{"formula": "Si", "case": "Al–vacancy pair (Al_Si–v_Si), charge -1, spin 1, about D3d symmetry", "xc": "DD-PBE0 on HSE06 geometries", "remark": "such values missed their lab check; the ground state is unsure; not corrected for spin contamination", "spin-spin contribution to the zero-field splitting D [MHz]": 167, "unsigned ZFS E value (electron spin dipolar term only) [MHz]": 0.00}
{"formula": "hydroxylated m-HfO₂(1̄11) surface (OH coverage: 2.3 nm⁻² terminal, 2.3 nm⁻² bridging)", "case": "band of the bend of OH bonded to two Hf (the highest in wavenumber of 3 such; one mode per cell) at the reacting site after the step O-H* + MoO2Cl2 → O-MoO2Cl* + HCl, 1.3 nm² cell", "xc": "PBEsol", "remark": "such values missed their lab check in r2SCAN+rVV10; the product may have lower forms", "harmonic vibrational frequency [cm-1]": 1094}
{"formula": "amorphous mixed oxide of indium, gallium and zinc in the atomic proportions 2:1:2", "case": "O atom (of a hydroxyl; neighbours In at 2.16 Å (which has 6 O), In at 2.31 Å (6 O); H at 0.969 Å; 0.97 Å from the defect) at interstitial H (charge +1; as a hydroxyl; nearest metals In at 2.6 Å, In at 2.7 Å, Zn at 2.7 Å, Zn at 2.8 Å and Zn at 3.0 Å), 1 eV broadening, energy scale calibrated to ZnO's measured peak", "xc": "r2SCAN with a full core hole", "remark": "not checked against measurements; a learned potential made the glass", "oxygen K-edge photoabsorption cross section at peak 1 of 3 [Mb]": 1.48, "σ_peak (O K-edge, 2nd of 3 peaks) [Mb]": 0.79, "photoabsorption cross-section σ at the 3rd of 3 O K-edge peaks [Mb]": 0.63}
{"formula": "Sb_Se point defect in suspended monolayer 2H-WSe₂", "xc": "r2SCAN+rVV10 + SOC", "remark": "such values missed their lab check", "(1-/0) CTL above the VBM [eV]": 0.41, "(1-/0) CTL below the CBM [eV]": 1.00, "position of the 0/-1 defect transition level relative to E_vac [eV]": -4.68}
{"formula": "amorphous oxide of In and Zn in the atomic ratio 1:2", "case": "O atom (bonded to 1 In and 2 Zn at 1.88 to 2.12 Å), defect-free, quenched sample 2", "xc": "r2SCAN", "remark": "such values missed their lab check; a learned potential made the glass", "¹⁷O quadrupole coupling C_Q (eQV_zz/h) [MHz]": 3.74, "EFG asymmetry parameter η": 0.31}
{"formula": "CaZnPb", "sg": "P6₃/mmc, No. 194", "case": "r2SCAN structure", "xc": "PBEsol + Boltzmann transport with a constant mean free path", "remark": "not checked against measurements", "[ρ(B) − ρ(0)]/ρ(0) (orbital, B ⊥ J, mean of three axes, Bλ = 100 T nm) [%]": 4.1, "[ρ(B) − ρ(0)]/ρ(0) (orbital, B ⊥ J, mean of three axes, Bλ = 1000 T nm) [%]": 110, "ordinary (orbital) longitudinal magnetoresistance averaged over three axes at a field–mean-free-path product of 100 T nm [%]": 0.80, "ordinary (orbital) longitudinal magnetoresistance averaged over three axes at a field–mean-free-path product of 1000 T nm [%]": 11}
{"formula": "substitutional Al on the Ru site in amorphous Ru₈₀P₂₀", "case": "mean over sites", "xc": "PBEsol on r2SCAN geometries", "remark": "not checked against measurements; a learned potential made the glass", "substitutional defect formation energy (bulk Al and bulk Ru reservoirs) [eV]": -1.20}
{"formula": "layered hexagonal phase of Al₀.₇₅Sc₀.₂₅N containing calcium at 2.08% and zirconium at 2.08% of the cation sites, constrained to stay flat", "case": "stress-free, one quasi-random Al34Sc12ZrCaN48 cell", "xc": "r2SCAN+rVV10", "unit-cell volume per cation site [Å³]": 21.68, "axial ratio c/a": 1.255}
{"formula": "BN", "sg": "F-43m", "case": "Be on B's site next to C on N's site, charge 0, C3v symmetry, atom: the defect's C, with 3 B and 1 Be as neighbours", "xc": "PBEsol at r2SCAN's lattice", "Einstein wavenumber ν̃_E in the stiffest direction with the remaining atoms held fixed [cm-1]": 958}
{"formula": "Ta-doped 2H-WSe₂ (P63/mmc) with 2% of W sites substituted (3.2×10²⁰ cm⁻³)", "case": "bulk layered crystal, periodic array of neutral dopants, at the undoped r2SCAN+rVV10 lattice", "xc": "r2SCAN on r2SCAN+rVV10 geometries", "remark": "the same calculation in HSE06 missed its lab check", "spin-orbit correction to the optical mass of the rigid-band host at equal hole concentration [%]": -13}
{"formula": "the aqueous cleavage of the Si-Si bond of Si(OSiH3)3-SiH3 (a cluster model of silicon under its native oxide) by water", "case": "3 further explicit waters, in pure water, associative path", "xc": "ωB97M-V/C-PCM//B3LYP-D4", "remark": "this method missed its lab check; in ωB97M-V/SMD it lies below a neighboring minimum, so is no barrier from that side", "free energy of TS4 (2 hydrogen transfers) relative to the isolated reactants at 25 °C [kJ/mol]": 89.2}
{"formula": "H interstitial in amorphous Ga-Zn-O (Ga:Zn = 2:1)", "case": "168-atom sample no. 4", "xc": "r2SCAN + transition-state theory", "remark": "a learned potential made the glass; not checked against measurements", "DH/DD at 100 °C": 1.6, "DH/DD at 200 °C": 1.5, "DH/DD at 300 °C": 1.4, "DH/DD at 400 °C": 1.4}